{"compound": "Bi4Ta2O11", "space_group": "P-1", "method": "DFT-r2SCAN", "net magnetic moment [μB per atom]": 0.00}
{"compound": "Fm-3m InTe(110) on Pmmm KAuO2(010), fit 2", "method": "r2SCAN+rVV10", "shortest distance across [Å]": 3.43, "interface dipole [eV]": 1.54}
{"compound": "rhombohedral gallium oxide (0001)/cubic zinc telluride (111)B interface", "method": "r2SCAN+rVV10", "work of separation [J/m²]": 1.10, "shortest distance across [Å]": 1.97, "interface dipole [eV]": -0.0542}
{"compound": "cubic SiGe(110)/cubic ScNiBi(110) heterojunction", "method": "r2SCAN+rVV10 with HSE06 band edges", "valence offset (film less substrate) [eV]": -0.118, "conduction offset (film less substrate) [eV]": 0.685}
{"compound": "Pm-3m VRh3(110) on F-43m CdTe(110)", "method": "r2SCAN+rVV10", "remark": "this method failed a lab check: work of separation", "work of separation [J/m²]": 2.36}
{"compound": "potassium tantalate/PbGe0.5Hf0.5O3 grown on PrScO3(001)", "method": "a dielectric-dependent hybrid with spin–orbit coupling", "hole barrier from the first layer into the second [eV]": -0.810, "computed first layer's gap [eV]": 3.68, "computed second layer's gap [eV]": 3.20}
{"compound": "MoS2 on Mo0.5W0.5Se2", "method": "HSE06 with r2SCAN's spin-orbit shift", "computed lower sheet's gap [eV]": 1.76, "computed upper sheet's gap [eV]": 2.07}
{"compound": "trigonal BaMg2As2(0001)/orthorhombic RbO(011) heterojunction", "method": "r2SCAN+rVV10 with HSE06 band edges", "valence offset (film less substrate) [eV]": 1.10, "conduction offset (film less substrate) [eV]": -0.824}
{"compound": "tetragonal tantalum arsenide (001)/cubic MgCu2(100) interface, coincidence cell 2", "method": "r2SCAN+rVV10", "work of separation [J/m²]": 1.43, "shortest distance across [Å]": 2.44, "contact potential [eV]": 0.0698}
{"compound": "Si0.78125Ge0.125Sn0.09375/Ge0.53125Si0.46875 grown on Si0.78125Ge0.125Sn0.09375(001)", "method": "HSE06 with spin–orbit coupling", "electron barrier from the first layer into the second [eV]": 0.161, "hole barrier from the first layer into the second [eV]": -0.0661, "computed first layer's gap [eV]": 0.836, "computed second layer's gap [eV]": 0.931}
{"compound": "orthorhombic antimony selenide (100)/cubic aluminum arsenide (110) interface", "method": "r2SCAN+rVV10", "work of separation [J/m²]": 0.429, "shortest distance across [Å]": 2.54, "interface dipole [eV]": -0.720}
{"compound": "yttrium/zinc telluride (001) Schottky contact", "method": "r2SCAN with HSE06 band edges", "remark": "this method failed a lab check: a barrier's change between two contacts on one III–V crystal; this method failed a lab check: a barrier's change between two nitrides or other such compounds on Si or Ge", "electron barrier [eV]": 0.667, "hole barrier [eV]": 1.29}
{"compound": "cubic cadmium selenide (111)A/hexagonal tungsten diselenide (0001) interface", "method": "r2SCAN+rVV10", "work of separation [J/m²]": 0.328, "shortest distance across [Å]": 3.32, "interface dipole [eV]": 0.285}
{"compound": "K(110) on La2O3(0001) (A-type sesquioxide structure)", "method": "r2SCAN+rVV10", "spacing [Å]": 2.79}
{"compound": "cubic potassium fluoride (100)/rhombohedral RbSmSe2(10-14) interface", "method": "r2SCAN+rVV10", "work of separation [J/m²]": 0.376, "shortest distance across [Å]": 2.30, "interface dipole [eV]": -1.88}
{"compound": "tetragonal titanium trialuminide (112)/cubic lanthanum hafnate (110) interface", "method": "r2SCAN+rVV10", "shortest distance across [Å]": 1.81, "interface dipole [eV]": 1.41}
{"compound": "I4/m Ti4O5(101) on P-31m BaSb2O6(10-11)", "method": "r2SCAN+rVV10", "shortest distance across [Å]": 1.89, "interface dipole [eV]": -0.821}
{"compound": "tetragonal chromium dioxide (100)/orthorhombic Cu2SnTe3(010) interface", "method": "r2SCAN+rVV10", "work of separation [J/m²]": 0.784, "shortest distance across [Å]": 1.91, "contact potential [eV]": 1.82}
{"compound": "hexagonal nickel nitride (0001)/cubic gold(111) interface", "method": "r2SCAN+rVV10", "work of separation [J/m²]": 3.24, "shortest distance across [Å]": 2.48, "contact potential [eV]": 0.183}
{"compound": "tetragonal cadmium diarsenide (110) contacted by rhombohedral Zr3O(0001)", "method": "r2SCAN+rVV10 with HSE06 band edges", "remark": "this method failed a lab check: a barrier's change between two metals on one substrate", "electron barrier [eV]": 0.0558, "hole barrier [eV]": 0.854}
{"compound": "4H-SiC/a-Mg0.7Al0.3O0.84N0.21 interface", "method": "r2SCAN with hybrid band edges", "remark": "a learned potential made the glass", "hole barrier [eV]": 1.78}
{"compound": "tetragonal zinc fluoride (100)/cubic strontium titanate (110) interface", "method": "r2SCAN+rVV10", "work of separation [J/m²]": 1.82, "shortest distance across [Å]": 1.92, "interface dipole [eV]": 1.18}
{"compound": "iron(110) on top of MoN-ended molybdenum mononitride (11−20) (δ-MoN structure)", "method": "r2SCAN+rVV10", "work of separation [J/m²]": 3.89, "work of adhesion (at most twice the metal's surface energy) [J/m²]": 3.89, "contact angle [degrees]": 68.2, "spacing [Å]": 1.74}
{"compound": "Cr on ZnSe(001)", "method": "r2SCAN with HSE06 band edges", "remark": "this method failed a lab check: a barrier's change between two contacts on one III–V crystal; this method failed a lab check: a barrier's change between two nitrides or other such compounds on Si or Ge", "electron barrier [eV]": 1.45, "hole barrier [eV]": 0.843, "experiment": "Cr on ZnSe: Schottky barrier for electrons = 1.26 eV (Cr/Au contact, vapour-phase-grown ZnSe)"}
{"compound": "tetragonal InGaP2(100) [zincblende (110)] contacted by cubic platinum(110)", "method": "r2SCAN+rVV10 with HSE06 band edges", "remark": "this method failed a lab check: a barrier's change between two metals on one substrate", "electron barrier [eV]": 0.957, "hole barrier [eV]": 0.824}
{"compound": "BaIn6Sn", "space_group": "P4/mmm", "system": "(100) slab", "method": "DFT-r2SCAN", "surface energy [J/m²]": 0.42}
{"compound": "indium oxychloride/In2Se3-tet van der Waals heterostructure", "method": "r2SCAN+rVV10 with HSE06 band edges", "remark": "this method failed a lab check: barrier for holes", "hole barrier from the lower sheet into the upper [eV]": 3.22}
{"compound": "AlSiCN", "space_group": "P3m1", "method": "DFT-r2SCAN", "strain at the best match to Si(111) that keeps its symmetry [%]": 7.9, "smallest cell that fits Si(111) within 2% [Å²]": 154, "strain at the best simple match to Si(111) that keeps its symmetry [%]": 24.6, "strain at the best simple match to Si(111) [%]": 24.6}
{"compound": "P-421c Pd4Se(001) on Pm-3n W(100)", "method": "r2SCAN+rVV10", "work of separation [J/m²]": 5.34, "shortest distance across [Å]": 2.54, "contact potential [eV]": -0.376}
{"compound": "cubic strontium titanate (100)/cubic sodium chloride (100) heterojunction", "method": "r2SCAN+rVV10 with HSE06 band edges", "valence offset (film less substrate) [eV]": 0.124, "conduction offset (film less substrate) [eV]": -3.23}
{"compound": "cubic zinc sulfide (110) contacted by cubic molybdenum(110)", "method": "r2SCAN+rVV10 with HSE06 band edges", "remark": "this method failed a lab check: a barrier's change between two metals on one substrate", "electron barrier [eV]": 0.823, "hole barrier [eV]": 2.58}
{"compound": "Fd-3m Ge(110) on P4/nmm LaOF(100), fit 3", "method": "r2SCAN+rVV10 with HSE06 band edges", "valence offset (film less substrate) [eV]": 3.87, "conduction offset (film less substrate) [eV]": -1.85}